Mo(110)-(2×1)-O (0.5 ML, threefold hollow sites), reaction MoO2Cl2 → MoOCl2* + O* at a full inhibitor layer of aniline (bound by aniline → C6H6N* + ½ H2; 3.9 per nm²), 1.82 nm² periodic slab, gas held at 10 Pa by transition-state theory on rev-vdW-DF2//r²SCAN+rVV10 (remark: not checked against measurements; from a constrained structure, not a true saddle; the top may be a constrained point on the way into the layer; with estimated vibrations) -> k$_B$ T² d ln k/dT for the reaction from the adsorbed state at 400 °C 1.16 eV, common logarithm of the forward reaction rate coefficient (per second, from the adsorbed state) at 400 °C 2.3, log10(k$_{rev}$/s⁻¹) at 400 °C 7.2, log₁₀ of the forward reaction rate per surface site (s⁻¹) at 400 °C, back reaction ignored -7.7
native oxide of molybdenum, modeled as amorphous MoO$_3$ with 4.1 OH per nm², reaction [C4H9O3P]H* + MoCl5 → [C4H9O3P]MoCl4* + HCl at a full inhibitor layer of butylphosphonic acid (bound by BuPO3H2 + OH* → PC4H10O3* + H2O; 3.4 per nm²), 1.46 nm² supercell by optB88-vdW//r²SCAN+rVV10 (remark: not checked against measurements; from a constrained structure, not a true saddle; one patch of a glass that a learned potential made; the products lie above the transition state) -> energy of the transition state with respect to the separated reactants -0.64 eV
bare Ru(0001), reaction [C8H18O3P]H* + Hf(NMe2)4 → [C8H18O3P]Hf(NMe2)3* + HNMe2 (Hf(NMe2)4 = tetrakis(dimethylamido)hafnium) at a full inhibitor layer of octylphosphonic acid (bound by OctPO3H2 → PC8H18O3* + ½ H2; 5.7 per nm²), 1.57 nm² cell by r²SCAN+rVV10 (remark: not checked against measurements; a lower path may exist; an inhibitor lifts off the surface, over an unknown barrier; from a constrained structure, not a true saddle) -> energy of the transition state with respect to the separated reactants 8.79 eV, barrier height measured from the adsorbed state 9.35 eV
amine-functionalized monoclinic HfO$_2$(001) bearing 3.8 bridging NH$_2$ and 3.8 bridging OH groups per square nanometer, reaction [C6H5N]H* + HfCl4 → [C6H5N]HfCl3* + HCl at a full inhibitor layer of aniline (bound by aniline + NH2* → C6H6N* + NH3; 3.8 per nm²), less one molecule per cell,, 1.06 nm² periodic slab, gas held at 10 Pa by transition-state theory on ωB97M-V//r²SCAN+rVV10 (remark: not checked against measurements; from a constrained structure, not a true saddle; the slab has a lower form; the true top may be higher; with estimated vibrations) -> common logarithm of the net per-site reaction rate in s⁻¹ at 150 °C, competition from other reactions ignored -5.7, common logarithm of the net per-site reaction rate in s⁻¹ at 250 °C, competition from other reactions ignored -2.1, common logarithm of the net per-site reaction rate in s⁻¹ at 350 °C, competition from other reactions ignored 0.3